r2SCAN predicts that TaMo₂ (space group I4/mmm) (on the lattice of WMo2) has a density of electronic states g(E) within roughly 0.2 eV on either side of the Fermi level of 0.394 states/eV per atom and an average Fermi velocity of 8.465 10⁵ m/s.
BLYP gives C54 TiSi2 (space group Fddd) (+2% biaxial strain in the (001) plane) a density of electronic states g(E) within roughly 0.2 eV on either side of the Fermi level of 0.381 states/eV per atom, a strain-induced change in total energy of 8.325 meV/atom and an average of the two in-plane principal stresses (tension taken as positive) of 4.236 GPa.
PBE+SOC predicts that CaF2-type PtGa₂ (+2.25% shear strain between [110] and [001]) has a density of electronic states g(E) within roughly 0.2 eV on either side of the Fermi level of 0.381 states/eV per atom and an average Fermi velocity of 10.03 10⁵ m/s.
WC gives HfMoN₂ (space group P6̄m2) (on the lattice of HfNbN2) a density of electronic states g(E) within roughly 0.2 eV on either side of the Fermi level of 0.654 states/eV per atom and an average Fermi velocity of 2.964 10⁵ m/s.
PBEsol gives Pt₂GeSi (space group Pmm2) (on the lattice of Ni2GeSi) a density of electronic states g(E) within roughly 0.2 eV on either side of the Fermi level of 0.107 states/eV per atom, a Drude ħω_p (rms average over x, y and z) of 4.775 eV and an orientation-averaged ρλ product of 22.91 10⁻¹⁶ Ω m².
r2SCAN gives BaLi₅ (space group P6/mmm) a density of electronic states g(E) within roughly 0.2 eV on either side of the Fermi level of 0.796 states/eV per atom, a G_VRH of 4.38 GPa, a Young's modulus E in the Hill approximation of 11.70 GPa, an elastic modulus C11 of 17.15 GPa, an elastic modulus C12 of 8.64 GPa and an elastic modulus C13 of 9.89 GPa.
PBEsol+SOC predicts that Zr₂HfC₃ (space group P3̄m1) has a density of electronic states g(E) within roughly 0.2 eV on either side of the Fermi level of 0.141 states/eV per atom.
PBEsol predicts that C15 YIr2 (space group Fd-3m) has a density of electronic states g(E) within roughly 0.2 eV on either side of the Fermi level of 0.606 states/eV per atom, a Drude ħω_p (rms average over x, y and z) of 2.485 eV and an orientation-averaged ρλ product of 25.03 10⁻¹⁶ Ω m².
PBEsol gives β-tungsten monoboride (space group Cmcm) a density of electronic states g(E) within roughly 0.2 eV on either side of the Fermi level of 0.398 states/eV per atom, an average Fermi velocity of 6.715 10⁵ m/s, a Drude ħω_p (rms average over x, y and z) of 7.418 eV and an orientation-averaged ρλ product of 6.973 10⁻¹⁶ Ω m².
PBE gives Pd₂Si (palladium silicide) (space group Fm3̄m) a density of electronic states g(E) within roughly 0.2 eV on either side of the Fermi level of 0.580 states/eV per atom and an average Fermi velocity of 5.539 10⁵ m/s.
PBEsol gives rocksalt niobium monocarbide a density of electronic states g(E) within roughly 0.2 eV on either side of the Fermi level of 0.359 states/eV per atom, an average Fermi velocity of 8.233 10⁵ m/s, a Drude ħω_p (rms average over x, y and z) of 7.572 eV and an orientation-averaged ρλ product of 7.083 10⁻¹⁶ Ω m².
WC+SOC gives C15 ZrMo2 (space group Fd-3m) (at 10 GPa) a density of electronic states g(E) within roughly 0.2 eV on either side of the Fermi level of 0.531 states/eV per atom.
LDA (VWN)+SOC gives AlB2-type niobium diboride (space group P6/mmm) (at 2 GPa) a density of electronic states g(E) within roughly 0.2 eV on either side of the Fermi level of 0.340 states/eV per atom and an average Fermi velocity of 8.251 10⁵ m/s.
revTPSS predicts that AuZn (space group Pm3̄m) (on the lattice of CuZn) has a density of electronic states g(E) within roughly 0.2 eV on either side of the Fermi level of 0.198 states/eV per atom and an average Fermi velocity of 15.95 10⁵ m/s.
r2SCAN predicts that InCu₂Sn (space group P6̄m2) has a density of electronic states g(E) within roughly 0.2 eV on either side of the Fermi level of 0.319 states/eV per atom and an average Fermi velocity of 11.22 10⁵ m/s.
LDA predicts that Cu3Au-type Pt₃Sn (at 12 GPa) has a density of electronic states g(E) within roughly 0.2 eV on either side of the Fermi level of 0.286 states/eV per atom and an average Fermi velocity of 3.343 10⁵ m/s.
PBEsol predicts that TiRuAgGa (space group I4̄m2) (on the lattice of TiRuAgAl) has a density of electronic states g(E) within roughly 0.2 eV on either side of the Fermi level of 0.619 states/eV per atom, an average Fermi velocity of 3.689 10⁵ m/s, a G_VRH of 25.74 GPa, a Young's modulus E in the Hill approximation of 73.55 GPa, an elastic modulus C11 of 204.3 GPa and an elastic modulus C12 of 202.5 GPa.
PBEsol gives Ni₃Pb (space group Pm3̄m) (remark: doubtful: the average over energy may be far from the value at the Fermi level itself, and can even change the other way) a density of electronic states g(E) within roughly 0.2 eV on either side of the Fermi level of 0.718 states/eV per atom and an average Fermi velocity of 1.361 10⁵ m/s.
PBEsol predicts that CdZn2Sb2 (space group P-3m1) has a density of electronic states g(E) within roughly 0.2 eV on either side of the Fermi level of 0.259 states/eV per atom, a G_VRH of 18.67 GPa, a Young's modulus E in the Hill approximation of 50.35 GPa, an elastic modulus C11 of 83.16 GPa, an elastic modulus C12 of 45.61 GPa and an elastic modulus C13 of 36.46 GPa.
PBEsol predicts that beta-cobalt aluminide has a density of electronic states g(E) within roughly 0.2 eV on either side of the Fermi level of 0.406 states/eV per atom, a G_VRH of 118.9 GPa, a Young's modulus E in the Hill approximation of 296.4 GPa, an elastic modulus C11 of 303.9 GPa, an elastic modulus C12 of 139.7 GPa and an elastic modulus C44 of 152.4 GPa. Experimentally, it has a Young's modulus of 300 GPa.
rSCAN predicts that anti-CdI2-type tantalum hemicarbide (at 6 GPa) has a density of electronic states g(E) within roughly 0.2 eV on either side of the Fermi level of 0.225 states/eV per atom.
PBEsol predicts that MoSi₂ (molybdenum disilicide) (space group P6₄22) (on the lattice of CrSi2) has a density of electronic states g(E) within roughly 0.2 eV on either side of the Fermi level of 0.023 states/eV per atom.
PBEsol gives Ti₂AlC MAX phase (-1.5% biaxial strain in the (0001) plane) a density of electronic states g(E) within roughly 0.2 eV on either side of the Fermi level of 0.364 states/eV per atom, a strain-induced change in total energy of 7.053 meV/atom and an average of the two in-plane principal stresses (tension taken as positive) of -5.606 GPa.
LDA predicts that Ba (barium metal) (space group Im3̄m) (at 3 GPa) has a density of electronic states g(E) within roughly 0.2 eV on either side of the Fermi level of 1.236 states/eV per atom, an average Fermi velocity of 4.353 10⁵ m/s, a G_VRH of 8.56 GPa, a Young's modulus E in the Hill approximation of 21.99 GPa, an elastic modulus C11 of 21.65 GPa and an elastic modulus C12 of 14.74 GPa. As measured, Ba (Im-3m) at ambient pressure has a Young's modulus of 12.65 GPa (polycrystal, 298 K), a C11 of 12.6 GPa (single crystal) and a C12 of 8 GPa (single crystal). As measured, Ba (bcc, Im-3m) at ambient pressure has a shear modulus of 4.86 GPa (298 K, annealed).
PBEsol gives Nb₃Ni (space group Pm3̄m) a density of electronic states g(E) within roughly 0.2 eV on either side of the Fermi level of 1.384 states/eV per atom and an average Fermi velocity of 3.565 10⁵ m/s.
LDA predicts that RuIrGeSi (space group P4mm) has a density of electronic states g(E) within roughly 0.2 eV on either side of the Fermi level of 0.475 states/eV per atom and an average Fermi velocity of 4.987 10⁵ m/s.
PBEsol predicts that Ti3Sb (space group Pm-3n) has a density of electronic states g(E) within roughly 0.2 eV on either side of the Fermi level of 1.635 states/eV per atom, a G_VRH of 28.10 GPa, a Young's modulus E in the Hill approximation of 78.62 GPa, an elastic modulus C11 of 223.1 GPa, an elastic modulus C12 of 83.18 GPa and an elastic modulus C44 of 13.59 GPa.
optB88-vdW predicts that Zr₂TaC₂N (space group P3̄m1) has a density of electronic states g(E) within roughly 0.2 eV on either side of the Fermi level of 0.279 states/eV per atom.
optB86b-vdW gives TaWMoP₃ (space group P3m1) a density of electronic states g(E) within roughly 0.2 eV on either side of the Fermi level of 0.464 states/eV per atom.
PW91 gives hcp yttrium (space group P6₃/mmc) (at 1.5 GPa) a density of electronic states g(E) within roughly 0.2 eV on either side of the Fermi level of 1.960 states/eV per atom and an average Fermi velocity of 2.620 10⁵ m/s.
rev-vdW-DF2 gives face-centered cubic technetium a density of electronic states g(E) within roughly 0.2 eV on either side of the Fermi level of 1.108 states/eV per atom, an average Fermi velocity of 6.934 10⁵ m/s, a G_VRH of 143.7 GPa, a Young's modulus E in the Hill approximation of 373.3 GPa, an elastic modulus C11 of 451.7 GPa and an elastic modulus C12 of 238.0 GPa. In the lab, Tc (hcp, P63/mmc) shows a shear modulus of 123 GPa (polycrystal, 298 K) and a Young's modulus of 322 GPa.
PBE predicts that RhCuAl₂ (space group P3m1) (remark: doubtful) has a density of electronic states g(E) within roughly 0.2 eV on either side of the Fermi level of 0.460 states/eV per atom.